Compound & Case & Functional & Remark & Result \\
\hline
Zn-Si co-doped wurtzite AlN with 25% Zn and 25% Si on the cation sites & cell and ions relaxed to zero stress, single Al$_{24}$Zn$_{12}$Si$_{12}$N$_{48}$ SQS cell & PBEsol & - & ε$_{11}$^S (static, ⊥ c) 9.49; static k value along c at fixed strain 10.54 \\
Ca in place of Li at the 180° domain wall on (11-20) in R3c LiNbO3 & the Y wall, charge +1, defect at (0.25, 0.25, 0.25) of the non-polar parent's rhombohedral cell, one defect per 82 Å² of wall & PBEsol on r²SCAN+rVV10 geometries & not checked against measurements; uncorrected for its images' field, which can attract the wall & energy barrier for the domain wall to step through the defect in the easier direction 0.104 eV; activation energy for the domain wall to step through the defect (harder direction) 0.141 eV; overall DW propagation barrier across the defect site (easier direction) 0.199 eV; overall barrier to wall passage through the defect, higher-barrier direction 0.199 eV \\